DFT results

Task: estimate the PBEsol result for BaCaSe2 (#166).
Answer: isotropic shear modulus μ (Hill approximation) 26.53 GPa, Young's modulus (Voigt–Reuss–Hill average) 66.59 GPa, elastic stiffness coefficient c11 76.39 GPa, elastic stiffness coefficient c12 25.37 GPa and elastic stiffness coefficient c13 32.49 GPa

Task: estimate the PET-OMat-S+D3(BJ) (machine-learned potential) result for In5GaSe6 (#8).
Answer: isotropic shear modulus μ (Hill approximation) 14.20 GPa, Young's modulus (Voigt–Reuss–Hill average) 35.97 GPa, highest Gamma-point phonon wavenumber of the calculated cell 248.2 cm-1, GaSe–InSe mixing energy (C2/m endmembers as reference) 4.226 meV per atom and VRH Poisson's ratio 0.266

Task: estimate the PBEsol result for Pb3Sn2S3Se2 (#160).
Answer: isotropic shear modulus μ (Hill approximation) 32.25 GPa, Young's modulus (Voigt–Reuss–Hill average) 81.53 GPa, elastic stiffness coefficient c11 98.32 GPa, elastic stiffness coefficient c12 29.66 GPa, elastic stiffness coefficient c13 44.82 GPa and elastic stiffness coefficient c33 83.19 GPa

Q: What does SevenNet-l3i5 (machine-learned potential) give for Sc2PdCu2 (I4/mmm)?
A: The isotropic shear modulus μ (Hill approximation) is 25.87 GPa, the Young's modulus (Voigt–Reuss–Hill average) is 72.17 GPa, the elastic stiffness coefficient c11 is 142.7 GPa, the elastic stiffness coefficient c12 is 99.11 GPa, the elastic stiffness coefficient c13 is 102.6 GPa and the elastic stiffness coefficient c33 is 135.9 GPa.

Task: estimate the PBEsol result for GaNbO4 (F-43m).
Answer: isotropic shear modulus μ (Hill approximation) 17.14 GPa, Young's modulus (Voigt–Reuss–Hill average) 48.39 GPa, elastic stiffness coefficient c11 105.4 GPa, elastic stiffness coefficient c12 84.11 GPa and elastic stiffness coefficient c44 23.59 GPa

Task: estimate the MACE-MPA-0+D3(BJ) (machine-learned potential) result for CdZn4S2Te3 (#160).
Answer: isotropic shear modulus μ (Hill approximation) 17.79 GPa, Young's modulus (Voigt–Reuss–Hill average) 47.89 GPa, elastic stiffness coefficient c11 80.17 GPa, elastic stiffness coefficient c12 39.19 GPa, elastic stiffness coefficient c13 32.16 GPa and elastic stiffness coefficient c33 100.5 GPa

Q: What does PET-OMat-S (machine-learned potential) give for HfZrSbP (#160)?
A: The isotropic shear modulus μ (Hill approximation) is 62.29 GPa, the Young's modulus (Voigt–Reuss–Hill average) is 157.6 GPa, the elastic stiffness coefficient c11 is 174.5 GPa, the elastic stiffness coefficient c12 is 63.85 GPa, the elastic stiffness coefficient c13 is 90.50 GPa and the elastic stiffness coefficient c33 is 171.1 GPa.

Q: What does MACE-MPA-0 (machine-learned potential) give for CoPt7 (#139)?
A: The isotropic shear modulus μ (Hill approximation) is 74.21 GPa, the Young's modulus (Voigt–Reuss–Hill average) is 203.1 GPa, the elastic stiffness coefficient c11 is 326.3 GPa, the elastic stiffness coefficient c12 is 226.5 GPa, the elastic stiffness coefficient c13 is 221.7 GPa and the elastic stiffness coefficient c33 is 325.7 GPa.

Task: estimate the SevenNet-l3i5 (machine-learned potential) result for RuZn2Ge (#194) (remark: doubtful: it relaxed to a cell whose proportions differ from the given one's by over 8%).
Answer: isotropic shear modulus μ (Hill approximation) 34.78 GPa, Young's modulus (Voigt–Reuss–Hill average) 96.16 GPa, elastic stiffness coefficient c11 193.2 GPa, elastic stiffness coefficient c12 133.3 GPa, elastic stiffness coefficient c13 95.14 GPa and elastic stiffness coefficient c33 197.9 GPa

Task: estimate the PBEsol result for GaAlSe3 (#161).
Answer: isotropic shear modulus μ (Hill approximation) 31.65 GPa, Young's modulus (Voigt–Reuss–Hill average) 83.62 GPa, elastic stiffness coefficient c11 130.0 GPa, elastic stiffness coefficient c12 63.03 GPa and elastic stiffness coefficient c13 45.29 GPa

Q: What does PBEsol give for BaCd2O3 (#164)?
A: The isotropic shear modulus μ (Hill approximation) is 32.75 GPa, the Young's modulus (Voigt–Reuss–Hill average) is 89.62 GPa, the elastic stiffness coefficient c11 is 158.2 GPa, the elastic stiffness coefficient c12 is 101.8 GPa and the elastic stiffness coefficient c13 is 84.40 GPa.

Task: estimate the PET-OMat-S (machine-learned potential) result for B5P3AsSb (R3m).
Answer: isotropic shear modulus μ (Hill approximation) 116.9 GPa, Young's modulus (Voigt–Reuss–Hill average) 271.1 GPa, elastic stiffness coefficient c11 294.7 GPa, elastic stiffness coefficient c12 52.38 GPa, elastic stiffness coefficient c13 43.10 GPa and elastic stiffness coefficient c33 327.5 GPa